Computed values

Calculations on V_O with added N near the a-Al2O3/a-InGaZnO4 interface (distance from interface 2 into the amorphous Al2O3: 2.0 Å) with HSE06 (remark: one site in one model; its depth differs with its charge) yield a net spin polarization N↑ − N↓ in charge state +3 of 2 μB, a nearest-neighbor distance of the N atom, to O, charge state +3 of 1.242 Å, an IAO-based partial atomic charge on N at total charge +3 of -0.09 e and a peak single-atom spin from Hirshfeld population analysis, on N, in the +3 charge state of 1.12 μB. With HSE06, we obtain for substitutional OH at the Se site in a freestanding GaSe monolayer (remark: such sites, shapes and spins missed their lab check) a net magnetic moment from spin at q = +1 of 0.0 μB, a net magnetic moment from spin at q = 0 of 1 μB and a net magnetic moment from spin at q = -1 of 0.0 μB. With HSE06, we obtain for complex of Mo_S and an adjacent in-plane V_S in a free-standing 2H-phase MoS2 monolayer (remark: may be a broken-symmetry spin state; such sites, shapes and spins missed their lab check) a net magnetic moment from spin at q = -1 of 1 μB. With HSE06, we obtain for V_O with added Cl near the a-HfO2/a-InGaZn4O7 interface (distance from interface 1 into the amorphous InGaZn4O7: 0.6 Å) (remark: one site in one model) a net spin polarization N↑ − N↓ in charge state +1 of 0.00 μB, a nearest-neighbor distance of the Cl atom, to Ga, charge state +1 of 2.301 Å and an IAO-based partial atomic charge on Cl at total charge +1 of -0.27 e. With HSE06, we obtain for an O vacancy adjacent to the Si(001)/SiO2 interface in model 2 (5.2 Å deep in the a-SiO2 layer measured from interface 1, bonded to 2 Si) (remark: one site in one model) a net spin polarization N↑ − N↓ in charge state +2 of 0.00 μB and a shortest distance between Si atoms on opposite sides of the vacancy, charge state +2 of 5.67 Å. With HSE06, we obtain for H_i near the interfaces of the Hf0.5Zr0.5O2/SiO2/Si(001) stack (upper (001) Si/SiO2 face, interface 1, 6.5 Å into Si, bonded to 2 Si (charge +1) or 1 Si (charge -1)) (remark: one site in one model) a net spin polarization N↑ − N↓ in charge state 0 of 1 μB, a nearest-neighbor distance of the H atom, to Si, charge state 0 of 1.616 Å, an IAO-based partial atomic charge on H at total charge 0 of -0.11 e and a peak single-atom spin from Hirshfeld population analysis, on Si, in the 0 charge state of 0.19 μB. Calculations on an O vacancy with added Cl near the interface of orthorhombic Hf0.5Zr0.5O2(100) on amorphous SiO2 (orthorhombic Hf0.5Zr0.5O2 side, distance to interface 1 = 0.3 Å) with HSE06 (remark: one site in one model) yield a net spin polarization N↑ − N↓ in charge state +3 of 0.00 μB, a nearest-neighbor distance of the Cl atom, to O, charge state +3 of 1.666 Å and an IAO-based partial atomic charge on Cl at total charge +3 of 0.39 e. With HSE06, we obtain for an O vacancy near the Al2O3/4H-SiC(0001) interface (C-face (000-1) 4H-SiC/a-Al2O3 interface 2, site 1.8 Å into the Al2O3, bonded to 3 Al) (remark: one site in one model) a net spin polarization N↑ − N↓ in charge state 0 of 0.00 μB and a shortest distance between Al atoms on opposite sides of the vacancy, charge state 0 of 2.62 Å. Calculations on a single oxygen vacancy with 2 extra H near the amorphous SiO2/amorphous InGaZnO4 heterointerface (model 2) (distance from interface 1 into the amorphous InGaZnO4: 2.3 Å) with HSE06 (remark: one site in one model; the passivant doesn't stay bonded at the defect; the defect moves or rebonds away from this site; its depth differs with its charge) yield a net spin polarization N↑ − N↓ in charge state +4 of 0.00 μB. Calculations on the H interstitial at the interface of coherently strained Si0.5Ge0.5 on Si(001) (1.4 Å into the Si from interface 1, bonded to 2 Si at charge +1, bonded to 1 Si at charge -1) with HSE06 (remark: one site in one model) yield a net spin polarization N↑ − N↓ in charge state +1 of 0.00 μB, a nearest-neighbor distance of the H atom, to Si, charge state +1 of 1.585 Å and an IAO-based partial atomic charge on H at total charge +1 of -0.14 e. With HSE06, we obtain for H_i (intralayer) in free-standing monolayer 2H-MoSe2 (remark: the spin is unsure; such sites, shapes and spins missed their lab check) a net magnetic moment from spin at q = -1 of 2 μB. Calculations on H_i in the interfacial region of Si3N4 on Si(001) (Δz = 0.5 Å into Si from interface 1, 1 N bonded in the +1 state, 1 Si in the -1 state) with HSE06 (remark: one site in one model; its depth differs with its charge) yield a net spin polarization N↑ − N↓ in charge state +1 of 0.00 μB, a nearest-neighbor distance of the H atom, to N, charge state +1 of 1.021 Å and an IAO-based partial atomic charge on H at total charge +1 of 0.33 e. With HSE06, we obtain for freestanding 1T-PtS2 monolayer with one Pt vacancy (remark: such sites, shapes and spins missed their lab check) a net magnetic moment from spin at q = +1 of 1 μB, a net magnetic moment from spin at q = 0 of 0.0 μB, a net magnetic moment from spin at q = -1 of 1 μB and a net magnetic moment from spin at q = -2 of 0.0 μB. With HSE06, we obtain for an O vacancy whose neighbors include 2 N in place of 2 O, near the interface of a-Al2O3 on a-In3GaZn2O8 (distance from interface 1 into the amorphous In3GaZn2O8: 0.4 Å) (remark: one site in one model) a net spin polarization N↑ − N↓ in charge state +3 of 1 μB and a peak single-atom spin from Hirshfeld population analysis, on N, in the +3 charge state of 0.55 μB. Calculations on V_O with added S near the a-HfO2/a-In2O3 interface (distance from interface 1 into the amorphous HfO2: 2.0 Å) with HSE06 (remark: one site in one model) yield a net spin polarization N↑ − N↓ in charge state +3 of 1 μB, a nearest-neighbor distance of the S atom, to O, charge state +3 of 1.594 Å, an IAO-based partial atomic charge on S at total charge +3 of 0.43 e and a peak single-atom spin from Hirshfeld population analysis, on S, in the +3 charge state of 0.42 μB. With HSE06, we obtain for oxygen vacancy near the interface of silicon (001) with Si4O5N2 (4.7 Å deep in the a-Si4O5N2 layer measured from interface 1, bonded to 2 Si) (remark: one site in one model; the defect moves or rebonds away from this site) a net spin polarization N↑ − N↓ in charge state +2 of 0.00 μB and a shortest distance between Si atoms on opposite sides of the vacancy, charge state +2 of 4.60 Å. With HSE06, we obtain for a Si vacancy with added 2 H near the interface of SiO2 on the polar faces of 4H-SiC (3.2 Å deep in 4H-SiC, interface 1, Si-face (0001) 4H-SiC/SiO2) (remark: one site in one model) a net spin polarization N↑ − N↓ in charge state -1 of 1 μB and a peak single-atom spin from Hirshfeld population analysis, on C, in the -1 charge state of 0.56 μB. With r2SCAN, we obtain for an interstitial Mo atom in Si-rich hydrogenated amorphous silicon nitride (a-SiN:H) containing 13 at.% H (charge state q = +3, lowest-energy site per supercell, averaged over supercells) (remark: the glass is a bond-switching model; charge or spin leaves the guest in some cells; an electronic state is unsure) a total magnetization of 1 μB. Calculations on V_O near the a-Al2O3/bixbyite-In2O3(001) interface (1.9 Å deep in the a-Al2O3 layer measured from interface 2, bonded to 3 Al) with HSE06 (remark: one site in one model) yield a net spin polarization N↑ − N↓ in charge state 0 of 0.00 μB and a shortest distance between Al atoms on opposite sides of the vacancy, charge state 0 of 2.60 Å. With HSE06, we obtain for Cd on B's site in free-standing monolayer h-BN (remark: such sites, shapes and spins missed their lab check) a net magnetic moment from spin at q = -1 of 0.0 μB, a shortest Cd–N bond length, charge state -1 of 2.07 Å, a net atomic charge of Cd from Bader analysis, charge state -1 of 1.09 e, a net magnetic moment from spin at q = -2 of 1 μB, a shortest Cd–N bond length, charge state -2 of 2.19 Å and a net atomic charge of Cd from Bader analysis, charge state -2 of 0.42 e. Calculations on free-standing monolayer 1T-HfS2 with one S vacancy in the upper face (in a periodic sheet of 47 atoms) with r2SCAN+rVV10 yield a total spin moment Ms of 0.00 μB, a radius of the widest straight channel through the sheet (to the nuclei) of 2.02 Å and a largest displacement of an atom as the defect relaxes of 0.41 Å. With HSE06, we obtain for an O vacancy with added S near the interface of amorphous HfO2 on amorphous InGa3Zn2O8 (0.2 Å into the amorphous HfO2 from interface 1) (remark: one site in one model) a net spin polarization N↑ − N↓ in charge state +4 of 0.00 μB, a nearest-neighbor distance of the S atom, to O, charge state +4 of 1.601 Å and an IAO-based partial atomic charge on S at total charge +4 of 0.71 e. With HSE06, we obtain for interstitial hydrogen near the interface between amorphous HfO2 and the underlying amorphous InGaZnO4 (depth of 1.0 Å in amorphous InGaZnO4 from interface 1, 1 O neighbor(s) in charge state +1, 1 In and 1 Zn neighbor(s) in charge state -1) (remark: one site in one model) a net spin polarization N↑ − N↓ in charge state +1 of 0.00 μB, a nearest-neighbor distance of the H atom, to O, charge state +1 of 0.968 Å and an IAO-based partial atomic charge on H at total charge +1 of 0.38 e. With HSE06, we obtain for Cl on Se's site in free-standing monolayer 1T-ZrSe2 (remark: a carrier spreads over the cell; such sites, shapes and spins missed their lab check) a net magnetic moment from spin at q = 0 of 1 μB, a shortest Cl–Zr bond length, charge state 0 of 2.74 Å and a net atomic charge of Cl from Bader analysis, charge state 0 of -0.75 e.